Co2Ni3Pd (C2/m, No. 12), (100) slab, film 8.2 angstroms in thickness; HSE06; calculated band gap: 0.00 eV
BaCaLi2P2 (P-3m1, No. 164), (11-20) slab, film 8.8 angstroms in thickness; SCAN+rVV10; electron affinity: 1.96 eV